Calculated properties

Within r2SCAN, HfNi6Ge4 in P-6m2 is found to have a bulk modulus of 181 GPa.